First-principles data

r²SCAN run on Ga2Ni4Mg3 (C2/m) finished: reflectance dip wavelength = 430 nm, dip reflectivity R_dip = 44 %
r²SCAN run on PtBa4 (Pm-3m) finished: reflectance dip wavelength = 470 nm, dip reflectivity R_dip = 31 %
r²SCAN run on BiInCoLa4 (Cmcm) finished: reflectance dip wavelength = 470 nm, dip reflectivity R_dip = 40 %
r²SCAN run on AlAuPd (Cmcm) finished: reflectance dip wavelength = 460 nm, dip reflectivity R_dip = 37 %
r2SCAN+rVV10 run on Cd4RbAs3 (R-3m) finished: reflectance dip wavelength = 550 nm, dip reflectivity R_dip = 31 %
r²SCAN run on AuCaSr2Ba (P4/mmm) finished: reflectance dip wavelength = 430 nm, dip reflectivity R_dip = 47 %
r2SCAN+rVV10 run on LaSiBi (Cmcm) finished: reflectance dip wavelength = 560 nm, dip reflectivity R_dip = 44 %
r²SCAN run on CaLaCuSi3 (Fmmm) finished: reflectance dip wavelength = 470 nm, dip reflectivity R_dip = 41 %